Computed values

bare W(110), Se atom (bonded to 4 W of the surface) of reacted H2Se (split into Se (on W) and 2 × H (on W)), coverage 0.88 per nm² by r2SCAN on r2SCAN+rVV10 geometries (remark: other products may be lower) → Bader charge of Se (ground state) -0.73 e, Bader charge of Se (with the core hole, counting its charge) -0.55 e, adsorbate's gain of Bader electrons with the core hole (which overstates the charge transfer) 0.82